The (11-20) surface of In3Al2N4As [R3m] (5.3 Å film) was studied in r2SCAN meta-GGA, where its computed band gap Eg equals 0.54 eV.
the (010) AlGa2P2Sb surface [Cm, #8] (6.0 Å film) was studied in HSE06 hybrid DFT, where its electron affinity equals 4.75 eV.